First-principles data

Formula; System; Theory; Remark; C_Q(¹⁷O) [MHz]; η_Q
amorphous InGaZnO4 quenched at 3 K/ps; "O atom (bonded to 1 In and 3 Zn; 2.70 Å from the defect) at interstitial H (charge -1; as H on metal; nearest metals Zn at 1.7 Å, Ga at 1.8 Å, Ga at 3.0 Å, Zn at 3.3 Å and Ga at 3.3 Å)"; DFT (r2SCAN); "such values missed their lab check; a learned potential made the glass; usually not the lowest form at this charge; includes a lasting rearrangement of the glass"; -1.04; 0.72